First-principles data

compound & space group & case & theory & remark & result \\
\hline
ordered Ga0.5Al0.5N & R-3m & neutral N self-interstitial, 32-atom supercell & DFT (PBEsol) & - & calculated max. energy gap near E_F 1.470 eV; calculated HOMO-LUMO energy gap ΔE_HL 0.000 eV \\
ordered Hf0.25Zr0.5Ti0.25O2 & I-4 & - & DFT (LDA) & - & mixing enthalpy with respect to I-42m Hf3TiO8 and I-42m Zr3TiO8 0.682 meV/atom \\
Hg2STe & R3m & - & DFT (PBE) & - & ΔE_f -0.13 eV/atom \\
ordered Mg0.4Zn0.6O & R3m & neutral Zn vacancy (site 1 of 3), 30-atom cell, μ_i = μ_i(pure element) & DFT (PBE) & - & energy of formation 5.42 eV \\
RuNi3GeSi & Pmn2_1 & - & DFT (LDA) & doubtful & DOS near E_F (about ±0.4 eV) 0.577 states/eV per atom \\
Ga2InP3 & Cmc2_1 & - & WC & doubtful: it includes the strain energy of another functional's geometry & ΔE_f -0.31 eV/atom \\
Al4In3PAs6 & Cm & - & MACE-MPA-0 (machine-learned potential) & - & G_H 28.19 GPa; modulus of elasticity (Hill average) 74.38 GPa; largest normal-mode wavenumber at the simulation cell's Brillouin-zone center 407.3 cm-1 \\
NbHfCN & R3m & (11-20) slab, thickness t = 8.0 Å & PET-OMat-S (machine-learned potential) & - & specific surface energy 2.67 J m-2 \\